DFT results

Task: estimate the r2SCAN result for ErAgSe2 in P212121.
Answer: ΔHf -1.42 eV/atom

Q: What does r2SCAN+rVV10 give for the (001) surface of YSb3Te6 in P21/m?
A: The specific surface energy is 0.29 J/m².